Simulation summary

The (110) facet of Ta8Ir (I4/mmm, #139) (slab thickness = 6.8 Å) was studied in DFT (r2SCAN), where its density of states within about 0.2 eV of the Fermi level equals 0.921 states/eV per atom.
WB4 (P63/mmc) was studied in DFT (r2SCAN), where its density of states within about 0.2 eV of the Fermi level equals 0.094 states/eV per atom.